Computed values

We ran hybrid DFT (HSE06) on a Ga dangling bond (backed by three N) with added OH near the interface of HfO2 on GaN(0001) (0.7 Å into the GaN from interface 1, the Ga face, (0001), of GaN against HfO2) (remark: one site in one model; the passivant also bonds to other atoms; its depth differs with its charge) and found that its net magnetic moment (spin only) in charge state 0 is 0.00 μB. We ran hybrid DFT (HSE06) on an O vacancy complexed with added fluorine near the interface of an Al₂O₃ film with its Ge(001) substrate (0.4 Å into the amorphous Al2O3 from interface 1, the upper (001) face of Ge against Al2O3) (remark: one site in one model) and found that its net magnetic moment (spin only) in charge state 0 is 1 μB, its distance from the F atom to its nearest bonded neighbor, Al, in the 0 charge state is 1.728 Å, its net atomic charge on the F atom from IAO population analysis, charge state 0 is -0.56 e and its largest Hirshfeld atomic magnetic moment, on Ge, in charge state 0 is 0.34 μB. We ran hybrid DFT (HSE06) on a Si dangling bond (backed by three Si, a centre of the Pb family) with P in place of the Si near the interface of SiO₂/Si₀.₇₅Ge₀.₂₅(110) strained to Si (1.0 Å into the Si0.75Ge0.25 from interface 1) (remark: one site in one model) and found that its net magnetic moment (spin only) in charge state 0 is 0.00 μB, its distance from the P atom to its nearest bonded neighbor, Si, in the 0 charge state is 2.286 Å and its net atomic charge on the P atom from IAO population analysis, charge state 0 is -0.30 e. We ran HSE06+D3(BJ) on a regular Sn-Al bond near the interface of amorphous Al2O3 on SnO(001) (0.7 Å into the SnO from interface 1, at a site bonded to 1 Al + 4 O) (remark: one site in one model) and found that its net magnetic moment (spin only) in charge state 0 is 0.00 μB and its shortest distance across the site, Sn-Al (charge state 0) is 2.66 Å.